First-principles data

BEEF-vdW, on RPBE's structures run on YNbN2 in R-3m, (10-14) surface, slab: large finished: adsorption energy ΔE_O calculated with the BEEF-vdW functional = -1.06 eV
BEEF-vdW, on RPBE's structures run on orthorhombic TiTa₃B₄ (001) in Pmm2, #25 finished: adsorption energy ΔE_O calculated with the BEEF-vdW functional = -2.32 eV
BEEF-vdW, on RPBE's structures run on DyFeSi in P4/nmm, (001) surface finished: adsorption energy ΔE_O calculated with the BEEF-vdW functional = -1.86 eV, adsorption energy ΔE_C calculated with the BEEF-vdW functional = 2.44 eV, E_ads(C) − E_ads(O) (BEEF-vdW) = 4.30 eV
BEEF-vdW, on RPBE's structures run on orthorhombic Pt₂NiGe (111) in Fmmm, #69 finished: adsorption energy ΔE_O calculated with the BEEF-vdW functional = 0.75 eV, adsorption energy ΔE_ads of CO calculated with the BEEF-vdW functional = -1.50 eV, ΔΔE_ads(O − CO) from DFT with BEEF-vdW = 2.25 eV
BEEF-vdW, on RPBE's structures run on tetragonal Ti₄NiAg (001) in P4/mmm, #123 finished: adsorption energy ΔE_O calculated with the BEEF-vdW functional = -3.51 eV
BEEF-vdW, on RPBE's structures run on orthorhombic Sc₅Ge₂Sb₂ (100) in Cmce, #64 finished: adsorption energy ΔE_O calculated with the BEEF-vdW functional = -2.72 eV
BEEF-vdW, on RPBE's structures run on CrB-type ZrNi (010) finished: adsorption energy ΔE_O calculated with the BEEF-vdW functional = -2.33 eV
BEEF-vdW, on RPBE's structures run on Sc5ZrN4 in C2/m, (100) surface finished: adsorption energy ΔE_O calculated with the BEEF-vdW functional = -4.08 eV
BEEF-vdW, on RPBE's structures run on monoclinic Sc₆Sb₅Se (101̄) in C2/m, #12 finished: adsorption energy ΔE_O calculated with the BEEF-vdW functional = -0.45 eV
BEEF-vdW, on RPBE's structures run on cubic Ta₃Al₂C (110) in P4₁32, #213 finished: adsorption energy ΔE_O calculated with the BEEF-vdW functional = -2.54 eV
BEEF-vdW, on RPBE's structures run on Heusler LuPd2In in Fm-3m, (110) surface finished: adsorption energy ΔE_O calculated with the BEEF-vdW functional = -1.10 eV, adsorption energy ΔE_ads of OOH calculated with the BEEF-vdW functional = 1.89 eV, ΔΔE_ads(O − OOH) from DFT with BEEF-vdW = -2.99 eV
BEEF-vdW, on RPBE's structures run on tetragonal Fe2B in I4/mcm, (211) surface finished: adsorption energy ΔE_O calculated with the BEEF-vdW functional = -0.87 eV
BEEF-vdW, on RPBE's structures run on trigonal Mn₄FeGe₃ (101̄2) in P3̄1m, #162, slab: large finished: adsorption energy ΔE_O calculated with the BEEF-vdW functional = -0.74 eV
BEEF-vdW, on RPBE's structures run on monoclinic Sc₃Te₂Se₂ (001) in C2/m, #12 finished: adsorption energy ΔE_O calculated with the BEEF-vdW functional = -1.46 eV
BEEF-vdW, on RPBE's structures run on orthorhombic ZnMo₂O₄ (110) in Ima2, #46 finished: adsorption energy ΔE_O calculated with the BEEF-vdW functional = -1.25 eV, adsorption energy ΔE_N calculated with the BEEF-vdW functional = -0.21 eV, E_ads(N) − E_ads(O) (BEEF-vdW) = 1.03 eV
BEEF-vdW, on RPBE's structures run on orthorhombic Mn₃Al₂B₂ (061) in Cmmm, #65 finished: adsorption energy ΔE_O calculated with the BEEF-vdW functional = -1.41 eV, adsorption energy ΔE_ads of OOH calculated with the BEEF-vdW functional = 2.97 eV, ΔΔE_ads(O − OOH) from DFT with BEEF-vdW = -4.37 eV